According to DFT (PBEsol), CuMnO<sub>2</sub> (P-1) has a calculated band gap of 0.60 eV.